DD-PBE0 on HSE06 geometries run on monoclinic ZrO2, N–Cl complex (N_O–Cl_O), charge +3, spin 1/2, on the O site with 3 Zr at a mean 2.09 Å and the O site with 3 Zr at a mean 2.09 Å, about C1 symmetry, nucleus: Zr with 7 O at 2.07 to 2.29 Å, 3.02 Å from the atom with the most spin (remark: the isotropic part lacks core polarization) finished: ⁹¹Zr anisotropic hyperfine coupling constant b (A∥ = a + 2b) = -1.84 MHz
DD-PBE0 on HSE06 geometries run on ordered Hf0.5Zr0.5O2 (Pc, no. 7), Sc–La complex (Sc_Hf–La_Hf), polar orthorhombic phase, Hf and Zr in alternate (001) planes, charge -1, spin 1/2, about C1 symmetry, nucleus: Zr with 7 O at 2.02 to 2.29 Å, 2.09 Å from the atom with the most spin (remark: this charge is never the stable one; the isotropic part lacks core polarization) finished: ⁹¹Zr anisotropic hyperfine coupling constant b (A∥ = a + 2b) = 0.66 MHz